CuGaSe2:Zn ([Zn] = 10^20.2 cm⁻³, growth temperature 800 °C, anion share 1, Cu share 1)
functional: our DFT code (r2SCAN)
acceptor depth: 0.0408 eV

magnesium-doped GaAs with a dopant concentration of 10^16.85 cm⁻³, annealed at 550 °C after growth at 580 °C, an anion share of 0.35 and a hydrogen partial pressure of 10^−1 bar
functional: HSE (33% exact exchange) with charged-cell correction
acceptor depth: 0.0209 eV

CuI with Na impurities at 10^16 cm⁻³, grown at 350 °C under conditions corresponding to 0.69 on a scale from anion-poor (0) to anion-rich (1)
functional: HSE (33% exact exchange) with PBEsol spin-orbit shift
acceptor depth: 0.150 eV

magnesium-doped c-GaN with a doping level of 10^17.85 cm⁻³, grown in 10^−1 bar of hydrogen at 800 °C (anion share 1) and post-annealed at 800 °C
functional: VASP (PBEsol with hybrid band edges)
remark: hydrogen from H2 or its compound with the anion, whichever gives it the lower chemical potential
acceptor depth: 0.127 eV

(Na, F)-codoped ZnO (10^15.6 and 10^16 cm⁻³, respectively) grown at 1300 °C with anion share 0.4 under a hydrogen partial pressure of 10^−2.5 bar and post-annealed at 700 °C
functional: VASP (PBEsol with hybrid band edges)
remark: hydrogen from H2 or its compound with the anion, whichever gives it the lower chemical potential
acceptor depth: 0.579 eV

BAs with Be impurities at 10^19.2 cm⁻³, grown at 900 °C under conditions corresponding to 1 on a scale from anion-poor (0) to anion-rich (1)
functional: HSE06 (33% exact exchange in cubic BN) with charge corrections
acceptor depth: 0.0488 eV

WS2–WSe2 alloy (30% WSe2) doped with Nb to 10^20.55 cm⁻³ and grown at 1100 °C, anion share 0.8 and a hydrogen partial pressure of 10^0 bar
functional: HSE06 with charged-cell correction
remark: hydrogen from H2 or its compound with the anion, whichever gives it the lower chemical potential
acceptor depth: 0.166 eV

GaAs with Be impurities at 10^19.83 cm⁻³, grown at 875 °C under conditions corresponding to 0.6 on a scale from anion-poor (0) to anion-rich (1)
functional: HSE (33% exact exchange) with PBEsol spin-orbit shift
acceptor depth: 0.0205 eV

beryllium-doped BP with a dopant concentration of 10^19.6 cm⁻³, annealed at 600 °C after growth at 1050 °C, an anion share of 0.5 and a hydrogen partial pressure of 10^−1 bar
functional: HSE (25% exact exchange, 33% in cubic BN)
acceptor depth: 0.0820 eV

hexagonal 4H-SiC with Al at a doping level of 10^18.3 cm⁻³ (growth conditions: 1600 °C, anion share 1)
functional: HSE06 with charged-cell correction
acceptor depth: 0.213 eV

cubic-phase AlN containing 10^16.2 Mg atoms/cm³ after growth at 1200 °C with anion share 1
functional: HSE (33% exact exchange)
acceptor depth: 1.08 eV

10^19.4 cm⁻³ Ga-doped Si after growth at 1200 °C in 10^−1.5 bar of hydrogen followed by an anneal at 650 °C
functional: HSE (25% exact exchange in Si, 33% in Ge)
acceptor depth: 0.0513 eV

Cu2O with Li impurities at 10^19 cm⁻³, grown at 1020 °C under conditions corresponding to 0.1 on a scale from anion-poor (0) to anion-rich (1)
functional: VASP (PBEsol)
acceptor depth: 0.145 eV
log10 concentration at the solubility limit (at./cm³): 21.35

MoTe2 with Nb impurities at 10^19.5 cm⁻³, grown at 800 °C under conditions corresponding to 0.8 on a scale from anion-poor (0) to anion-rich (1)
functional: HSE06 with charged-cell correction
acceptor depth: 0.108 eV

ZnSe, doped with 10^20.7 cm⁻³ Na, grown at 1000 °C with anion share 1 and 10^−1 bar of hydrogen, annealed at 500 °C
functional: HSE (33% exact exchange) with PBEsol spin-orbit shift
acceptor depth: 0.0820 eV

GaSb, doped with 10^19.4 cm⁻³ Zn, grown at 500 °C with anion share 0.65
functional: HSE (33% exact exchange) with PBEsol spin-orbit shift
acceptor depth: 0.0106 eV

GaSe with Cd impurities at 10^17 cm⁻³, grown at 900 °C under conditions corresponding to 1 on a scale from anion-poor (0) to anion-rich (1)
functional: HSE06 defect energies with PBEsol spin-orbit shift
acceptor depth: 0.256 eV

WSe2, doped with 10^20.5 cm⁻³ Nb, grown at 1100 °C with anion share 0.5 and 10^0 bar of hydrogen, annealed at 800 °C
functional: HSE06 with PBEsol spin-orbit shift
acceptor depth: 0.139 eV

4H polytype of SiC containing 10^19.6 Al dopant atoms/cm³ after growth at 1950 °C in a 10^−1 bar hydrogen ambient with anion share 0.5
functional: HSE06 with charged-cell correction
remark: hydrogen from H2 or its compound with the anion, whichever gives it the lower chemical potential
acceptor depth: 0.213 eV

CuBr-based alloy (CuI fraction: 50%, dopant: Li, doping level: 10^16.35/cm³, growth temp.: 225 °C, anion share: 0.95)
functional: HSE (33% exact exchange) with PBEsol spin-orbit shift
acceptor depth: 0.194 eV

Si with 10% Ge, doped with 10^19.9 cm⁻³ Al, grown at 900 °C
functional: HSE (25% exact exchange in Si, 33% in Ge)
acceptor depth: 0.0379 eV

SnO2 grown in a hydrogen ambient (10^0 bar, 1000 °C, anion share 1) with In at a doping level of 10^18 cm⁻³
functional: VASP (PBEsol with hybrid band edges)
remark: hydrogen from H2 or its compound with the anion, whichever gives it the lower chemical potential
acceptor depth: 0.237 eV

ZnTe with Li impurities at 10^20 cm⁻³, grown at 1000 °C under conditions corresponding to 0.98 on a scale from anion-poor (0) to anion-rich (1)
functional: HSE (33% exact exchange) with Kumagai-Oba correction
acceptor depth: 0.0447 eV

GaAs with Zn impurities at 10^18.65 cm⁻³, grown at 900 °C under conditions corresponding to 0.5 on a scale from anion-poor (0) to anion-rich (1)
functional: HSE (33% exact exchange) with PBEsol spin-orbit shift
acceptor depth: 0.0236 eV

GeO2, doped with 10^15.6 cm⁻³ Al, grown at 1100 °C with anion share 1 and 10^0 bar of hydrogen, annealed at 650 °C
functional: VASP (PBEsol)
remark: hydrogen from H2 or its compound with the anion, whichever gives it the lower chemical potential
acceptor depth: 0.112 eV

SnS with Na impurities at 10^19.7 cm⁻³, grown at 500 °C under conditions corresponding to 1 on a scale from anion-poor (0) to anion-rich (1)
functional: HSE (33% exact exchange) with charged-cell correction
acceptor depth: 0.00140 eV

SnSe, doped with 10^17.5 cm⁻³ Na, grown at 480 °C with anion share 1
functional: HSE (33% exact exchange)
acceptor depth: 0.00300 eV

Ga2O3, doped with 10^15.6 cm⁻³ Mg, grown at 1000 °C with anion share 1 and 10^0 bar of hydrogen, annealed at 700 °C
functional: our DFT code (r2SCAN)
remark: hydrogen from H2 or its compound with the anion, whichever gives it the lower chemical potential
acceptor depth: 0.385 eV

Si:B (N_B = 10^19.45 cm⁻³, T_growth = 1200 °C)
functional: HSE (25% exact exchange in Si, 33% in Ge)
acceptor depth: 0.0283 eV

magnesium-doped GaAs containing 30 mol% GaP, with a dopant concentration of 10^19.24 cm⁻³, after growth in 10^−2 bar of hydrogen at 1000 °C and anion share 0.8 followed by annealing at 500 °C
functional: HSE (33% exact exchange) with charged-cell correction
acceptor depth: 0.0264 eV

zinc-doped GaSb containing 40 mol% AlSb, with a dopant concentration of 10^19.33 cm⁻³, after growth in 10^−3 bar of hydrogen at 700 °C and anion share 0.6 followed by annealing at 350 °C
functional: VASP (PBEsol with hybrid band edges)
acceptor depth: 0.0198 eV
log10 concentration at the solubility limit (at./cm³): 20.14

GaN-based alloy (AlN fraction: 30%, dopant: Mg, doping level: 10^15.5/cm³, growth temp.: 1000 °C, anion share: 1)
functional: VASP (PBEsol with hybrid band edges)
acceptor depth: 0.736 eV